- NaGa3Te5 in R32: r2SCAN+rVV10 energy of formation -0.56 eV per atom